Computed values

According to r2SCAN, Na5AuP2 (P6_3/mmc, hexagonal) has a distance to the next valence band of 0.00 eV.

At the r2SCAN level, Fr2Pb3O6 (C2/m, monoclinic) shows a distance to the next valence band of 1.07 eV.